DFT results

When TaN on O-terminated diamond(111) is calculated with r2SCAN with HSE06 band edges (remark: this method failed its lab check), the electron barrier is 3.08 eV and the hole barrier is 2.22 eV.